{"formula": "β-Si3N4", "sg": "P63/m", "case": "Ge on Si's site next to a vacancy of N, on the N site with 3 Si neighbours at a mean 1.73 Å, net spin 0 μB at charge +3 and 1 μB at charge +2", "xc": "HISS", "remark": "one charge is never the lowest (negative U); one vibration describes it poorly; such barriers missed their lab check, and real ones can be far lower", "Marcus barrier for conduction-band electron capture by the +3 charge state [eV]": 1.56, "classical activation energy for hole capture at charge +2, from the CC diagram [eV]": 0.09, "nonradiative hole capture barrier in the Marcus approximation, charge state +2 before capture [eV]": 0.11}
{"formula": "monoclinic HfO2", "case": "gold-for-hafnium substitution, spin-polarized, total moment 0 μB at charge state +1 and 1 μB at charge state 0, not the lowest-energy structure but a metastable one at charge state 0", "xc": "HISS", "remark": "one charge is never the lowest (negative U); such barriers missed their lab check, and real ones can be far lower", "Marcus barrier for conduction-band electron capture by the +1 charge state [eV]": 1.58}